Calculated properties

compound  symmetry  functional  unsigned quadrupole coupling constant (QCC) of Co [MHz]  highest Co NQR frequency [MHz]
CoFe3Y2  R-3m, rhombohedral  r2SCAN  35.0  7.49